Q: What does HSE06 give for ordered In0.5Ga0.5Sb (C222, no. 21)?
A: The calculated band gap is 0.00 eV.
In experiments on In0.5Ga0.5Sb (alloy, F-43m), the band gap is 0.34 eV.

Q: What does PBEsol give for As2CdPb (P-4m2, no. 115) (at 4 GPa)?
A: The calculated band gap is 0.00 eV.